Q: What does HSE06 give for YN5H27B3 (P63)?
A: The calculated band gap is 6.44 eV.

Task: estimate the r²SCAN result for ScCr6GaGe5 (Pm).
Answer: calculated band gap 0.00 eV

Task: estimate the r²SCAN result for La2Ru2Sn2N (C2/m).
Answer: electrons per atom (filled shells, La 5d) 2.0, band centre from the Fermi level (filled shells, La 5d) -2.36 eV, electrons per atom (filled shells, La 4f) 0.2, band centre from the Fermi level (filled shells, La 4f) -1.81 eV, electrons per atom (filled shells, Ru 4d) 7.1 and band centre from the Fermi level (filled shells, Ru 4d) -2.53 eV

Task: estimate the r2SCAN+rVV10 result for BeBa2As2 (Ibam).
Answer: elastic constant (C11) 79.0 GPa, elastic constant (C12) 22.2 GPa, elastic constant (C13) 19.6 GPa, elastic constant (C22) 87.6 GPa, elastic constant (C23) 13.9 GPa and elastic constant (C33) 103 GPa